Calculated properties

[DFT-r2SCAN] tetragonal AsCdCeO (P4/nmm): NN Ce–O separation = 2.39 Å, NN Cd–As separation = 2.76 Å
[DFT-r2SCAN] L12 NbRu3 (Pm-3m): NN Nb–Ru separation = 2.74 Å
[DFT-r2SCAN] hexagonal B2Ir3Pu (P6/mmm): NN Ir–B separation = 2.19 Å, closest Pu–Pu contact distance = 2.89 Å
[DFT-r2SCAN] rhombohedral Mg2O6WZn (R3): NN W–O separation = 1.85 Å, NN Zn–O separation = 1.94 Å, NN Mg–O separation = 2.01 Å